{"formula": "KCl5 (potassium chloride)", "sg": "Cm, No. 8", "xc": "r²SCAN+rVV10", "hole mass 2° off the a-axis [m0]": 1.4, "hole effective mass along [010] [m0]": 2.2, "hole effective mass at 2 degrees from the direction perpendicular to the ab plane [m0]": 9.0}